PBEsol gives Hg3ZnSe2Te2 (R3m) a formation energy of -0.22 eV/atom. LDA gives a free-standing 2D crystal of H6 Li2 O6 Pt1 (P3̄, No. 147) (layer number N = 1) (remark: doubtful: it includes the strain energy of another functional's geometry) a formation energy of -1.34 eV/atom. HSE06+D3(BJ) predicts that S2 Se1 Te5 V2 W2 (Cm, No. 8) (remark: doubtful: it includes the strain energy of another functional's geometry) has a formation energy of -0.42 eV/atom. HSE06 predicts that Ba1 Ga1 Ir1 Sr1 (R3m, No. 160) (remark: doubtful: it includes the strain energy of another functional's geometry) has a formation energy of -0.45 eV/atom. HSE06 predicts that Ag5 Au3 Hf2 (Amm2, No. 38) has a formation energy of -0.08 eV/atom. TM gives La3AlTl3Sn2 (Cm) a formation energy of -0.53 eV/atom. LDA gives V4Al3 (I4/mmm) (remark: doubtful: it includes the strain energy of another functional's geometry) a formation energy of -0.20 eV/atom. PBEsol predicts that Hf2 Na1 O6 Zr1 (Cm, No. 8) has a formation energy of -3.15 eV/atom. GAM gives InGaSe3 (P21/m) (remark: doubtful: it includes the strain energy of another functional's geometry) a formation energy of -0.36 eV/atom. LDA gives Na3LiMn2Br4Cl4 (Pm) (remark: doubtful: it includes the strain energy of another functional's geometry) a formation energy of -1.44 eV/atom. HSE06 predicts that Ag1 La3 O6 (P2/m, No. 10) has a formation energy of -2.67 eV/atom. r²SCAN+D3(BJ)-ATM gives Ba1 Ca1 Cu1 N1 (Cmcm, No. 63) a formation energy of -0.49 eV/atom. optB86b-vdW gives MgLaAgIn (F-43m) (remark: doubtful: it includes the strain energy of another functional's geometry) a formation energy of -0.37 eV/atom. LDA predicts that Co1 Mo2 Ni2 Si4 (P3̄m1, No. 164) (remark: doubtful: it includes the strain energy of another functional's geometry) has a formation energy of -0.24 eV/atom. LAK gives As1 Au1 Sn1 (C2, No. 5) (remark: doubtful: it includes the strain energy of another functional's geometry) a formation energy of -0.09 eV/atom. r²SCAN gives a free-standing 2D crystal of Hf2 Se10 V1 Zr2 (C2/m, No. 12) (layer number N = 1) (remark: doubtful: it includes the strain energy of another functional's geometry) a formation energy of -1.37 eV/atom. MACE-MPA-0 (machine-learned potential) predicts that Ni2 Pd1 Si4 (Cm, No. 8) has a formation energy of -0.33 eV/atom. BEEF-vdW predicts that Ag1 In1 S4 Sb1 (Imma, No. 74) has a formation energy of -0.34 eV/atom. TM gives Ga1 Ge1 Pt2 Sr1 (P4/nmm, No. 129) (remark: doubtful: it includes the strain energy of another functional's geometry) a formation energy of -0.78 eV/atom. PET-MAD-S 1.6 (machine-learned potential) predicts that Ge1 La1 Mg2 Sn1 (I4mm, No. 107) has a formation energy of -0.61 eV/atom. HSE06 predicts that Mg1 Mo4 O16 Zn3 (C2, No. 5) has a formation energy of -1.96 eV/atom. PET-OMat-S (machine-learned potential) gives Hf1 Ta2 Te6 (C2/m, No. 12) (remark: doubtful: it includes the strain energy of another functional's geometry) a formation energy of -0.49 eV/atom. r²SCAN+D3(BJ) gives Ba3MgGe2 (Ibam) a formation energy of -0.58 eV/atom. optB88-vdW predicts that LiBa2AlS4 (P21/m) (remark: doubtful: it includes the strain energy of another functional's geometry) has a formation energy of -2.00 eV/atom.